First-principles data

| Compound | Space group | Functional | Result |
|---|---|---|---|
| PdPt₃ | Pm3̄m, no. 221 | EAM (force field) | Hill shear modulus 64.11 GPa; VRH Young's modulus 178.9 GPa; elastic stiffness c11 343.1 GPa; elastic stiffness c12 254.1 GPa; elastic stiffness c44 81.92 GPa; Poisson's ratio (Voigt–Reuss–Hill average) 0.395 |
| InGa2Al2N5 | R3m | PET-OMat-S (machine-learned potential) | Hill shear modulus 95.40 GPa; VRH Young's modulus 239.3 GPa; elastic stiffness c11 307.4 GPa; elastic stiffness c12 92.45 GPa; elastic stiffness c13 73.65 GPa; elastic stiffness c33 366.9 GPa |
| V₂Fe₃CoGa₂ | R3m, no. 160 | MACE-MPA-0 (machine-learned potential) | Hill shear modulus 92.83 GPa; VRH Young's modulus 240.6 GPa; elastic stiffness c11 355.9 GPa; elastic stiffness c12 133.3 GPa; elastic stiffness c13 99.98 GPa; elastic stiffness c33 388.1 GPa |
| FeInO₃ | R32, no. 155 | PBEsol | Hill shear modulus 61.51 GPa; VRH Young's modulus 165.7 GPa; highest spin moment of any atom 3.527 μB |